Simulation summary

Q: What does r2SCAN+D3(BJ) give for AlPt3 (Pm-3m)?
A: The density of electronic states g(E) within roughly 0.2 eV on either side of the Fermi level is 0.637 states/eV per atom and the average electron speed at the Fermi level is 4.065 10⁵ m/s.

Q: What does PBEsol give for AgCu4Al3 (P3m1)?
A: The density of electronic states g(E) within roughly 0.2 eV on either side of the Fermi level is 0.308 states/eV per atom, the Hill-averaged shear modulus GH is 33.89 GPa, the VRH-averaged elastic modulus E is 93.00 GPa, the elastic stiffness constant C11 is 175.8 GPa, the elastic stiffness constant C12 is 99.34 GPa and the elastic stiffness constant C13 is 88.68 GPa.

Q: What does LDA give for Ge2TeSe4S2 (C2)?
A: The density of electronic states g(E) within roughly 0.2 eV on either side of the Fermi level is 0.186 states/eV per atom.

Q: What does PBEsol give for Ti2HfBi (P4/mmm)?
A: The density of electronic states g(E) within roughly 0.2 eV on either side of the Fermi level is 1.176 states/eV per atom, the average electron speed at the Fermi level is 2.260 10⁵ m/s, the Hill-averaged shear modulus GH is 53.70 GPa, the VRH-averaged elastic modulus E is 139.0 GPa, the elastic stiffness constant C11 is 152.2 GPa and the elastic stiffness constant C12 is 109.8 GPa.